CdMg3O4 (Amm2) / MACE-MPA-0 (machine-learned potential) / G_H 30.91 GPa / E_Hill 83.18 GPa / highest Γ-point phonon frequency of the simulation cell 567.3 cm⁻¹ / ν (Hill average) 0.346 / longitudinal wave velocity of the polycrystalline aggregate 5.938 km/s / transverse acoustic velocity v_T in polycrystalline form 2.884 km/s
GeC7 (P-43m) / SevenNet-0 (machine-learned potential) / G_H 209.1 GPa / E_Hill 489.9 GPa / mixing enthalpy (reference states: Ge and C, both in space group Fd3̄m) 645.0 meV atom⁻¹ / ν (Hill average) 0.171 / H_V (empirical estimate) 31.57 GPa / longitudinal wave velocity of the polycrystalline aggregate 10.46 km/s
trigonal Sn₂Si₄C₅Ge (No. 156) / MACE-MPA-0 (machine-learned potential) / G_H 72.37 GPa / E_Hill 185.3 GPa / elastic tensor component C11 221.1 GPa / elastic tensor component C12 77.11 GPa / elastic tensor component C13 95.24 GPa / elastic tensor component C33 308.0 GPa
orthorhombic ZnSiO₃ (zinc metasilicate) (No. 44) / SevenNet-0 (machine-learned potential) / G_H 75.17 GPa / E_Hill 196.5 GPa / ν (Hill average) 0.307
orthorhombic Fe₅Ni (No. 65) / SevenNet-0 (machine-learned potential) / G_H 51.24 GPa / E_Hill 127.3 GPa
Si3GeO8 (C2) / GGA-PBEsol / G_H 33.19 GPa / E_Hill 57.04 GPa / ΔE_mix vs. P41212 SiO₂ and P41212 GeO₂ 6.623 meV atom⁻¹
diamond cubic tin / GFN1-xTB (tight binding) / G_H 17.59 GPa / E_Hill 47.97 GPa / elastic tensor component C11 74.61 GPa / elastic tensor component C12 50.91 GPa / elastic tensor component C44 22.91 GPa; vs experimental value: C11 69 GPa (cubic, single crystal), C12 29 GPa (diamond), C44 36 GPa (gray tin (α), single crystal); Sn (tetragonal, I41/amd): shear modulus 20.4 GPa (polycrystal); Sn (β, I41/amd): Young's modulus 50 GPa
cubic CsRbPdCl₆ (No. 216) / GGA-PBEsol / G_H 7.16 GPa / E_Hill 18.07 GPa / highest Γ-point phonon frequency of the simulation cell 340.1 cm⁻¹ / ΔE_mix vs. Fm3̄m Rb₂PdCl₆ and Fm3̄m Cs₂PdCl₆ 2.611 meV atom⁻¹ / ν (Hill average) 0.262 / longitudinal wave velocity of the polycrystalline aggregate 2.498 km/s